DFT results

Compound	Functional	Remark	Result
SrZn$_2$P$_2$(0001) [P$\bar{3}$m1]/RbTbS$_2$(0001) [R$\bar{3}$m] stack	r²SCAN+rVV10	-	ideal work of separation 0.26 J/m^2; shortest nearest-neighbor distance across the interface 3.60 Å; interfacial dipole 1.75 eV
P4/mmm TaRu(111) on P4mm PbTiO3(100)	r²SCAN+rVV10	this method failed a lab check: work of separation	ideal work of separation 3.12 J/m^2
Pt$_2$B(0001) [P6$_3$/mmc]/Cu$_3$TaSe$_4$(110) [P$\bar{4}$3m] stack	r²SCAN+rVV10	this method failed a lab check: work of separation	ideal work of separation 1.29 J/m^2
Pnma NiSi(001) on Fm-3m YN(100)	r²SCAN+rVV10	this method failed a lab check: work of separation	ideal work of separation 2.09 J/m^2
Ti$_3$InN(111) [Pm$\bar{3}$m]/CaF$_2$(111) [Fm$\bar{3}$m] stack	r²SCAN+rVV10	this method failed a lab check: work of separation	ideal work of separation 0.92 J/m^2
Ni$_3$P(100) [I$\bar{4}$]/CrO$_2$(100) [P4$_2$/mnm] stack	r²SCAN+rVV10	-	ideal work of separation 2.14 J/m^2; shortest nearest-neighbor distance across the interface 1.85 Å; CPD -1.68 eV
CoAl(110) on Ni2Si(101) (Co2Si structure)	r²SCAN+rVV10	-	ideal work of separation 3.61 J/m^2; min(W$_{sep}$, 2γ_metal) 3.61 J/m^2; Young–Dupré contact angle 70 deg; interface spacing 1.86 Å
IrO$_2$(100) [P4$_2$/mnm]/SrN$_2$O$_6$(110) [Pa$\bar{3}$] stack	r²SCAN+rVV10	this method failed a lab check: work of separation	ideal work of separation 1.10 J/m^2
Zr(0001) [P6$_3$/mmc]/K$_2$O(111) [Fm$\bar{3}$m] stack	r²SCAN+rVV10	this method failed a lab check: work of separation	ideal work of separation 0.38 J/m^2
AgAlS$_2$(110) [I$\bar{4}$2d]/InBr(111) [Cmcm] stack	r²SCAN+rVV10	-	ideal work of separation 0.62 J/m^2; shortest nearest-neighbor distance across the interface 2.42 Å; interfacial dipole 0.95 eV
Bi(01$\bar{1}$2) [R$\bar{3}$m]/Ga$_2$O$_3$(0001) [R$\bar{3}$c] stack	r²SCAN+rVV10	this method failed a lab check: work of separation	ideal work of separation 0.61 J/m^2
Mo(110) [Im$\bar{3}$m]/RuAl$_2$(001) [Fddd] stack	r²SCAN+rVV10	this method failed a lab check: work of separation	ideal work of separation 4.38 J/m^2